Simulation summary

interstitial H atom near the interface of a GeO2 layer on Ge(111), Δz = 6.2 Å into Ge from interface 1, 2 Ge bonded in the +1 state, 1 Ge in the -1 state / HISS (remark: one site in one model; the same calculation in HSE06 missed its lab check) / +1/-1 CTL with respect to the VBM of Ge: 0.53 eV
near-interface Ge vacancy in HfO2/Ge(001), in Ge, 3.2 Å from interface 1 (upper Ge(001) face in contact with HfO2), site coordinated by 4 Ge / HISS (remark: one site in one model; one charge is only metastable; includes a wider rearrangement of the stack; an unsure charge correction; the same calculation in HSE06 missed its lab check) / +1/0 CTL with respect to the VBM of Ge: 1.28 eV